Computed values

With LDA, we obtain for a two-dimensional crystal of In2TeS (remark: doubtful: it includes the strain energy of another functional's geometry) a mixing enthalpy ΔH_mix with respect to InTe and InS in the same 2D structure of 11.20 meV atom⁻¹.

Calculations on a two-dimensional crystal of In3Te2S with PBE (remark: doubtful: it includes the strain energy of another functional's geometry) yield a mixing enthalpy ΔH_mix with respect to InTe and InS in the same 2D structure of 6.077 meV atom⁻¹.